r2SCAN run on Pd3C2 (space group P31m, no. 157) (remark: the magnetic order is undecided) finished: magnetization M = 0.26 μ_B/atom
r2SCAN run on Sc4Ti2CO3N2 (space group P-3m1, no. 164) finished: E_f = -2.46 eV per atom
r2SCAN run on BaZrSnO5 (space group Imm2, no. 44) finished: V/N = 14.2 A^3/atom
r2SCAN run on Li5Nb2O8 (space group P1) finished: E_f = -2.45 eV per atom
r2SCAN+rVV10 run on Ge3Se4 (space group P2_12_12_1, no. 19) finished: calculated band gap = 0.65 eV
r2SCAN run on MgInO2 (space group Pmmn, no. 59) finished: calculated band gap = 1.51 eV
r2SCAN run on CdCN2 (space group R-3m, no. 166) finished: theoretical density = 4.79 g/cm³, E_hull (compound itself excluded from the hull) = -13 meV atom⁻¹, E_coh = 4.59 eV per atom
r2SCAN+U run on CoAs2O4 (space group P42/mbc) finished: shear modulus G = 27 GPa, elastic modulus (E) = 71 GPa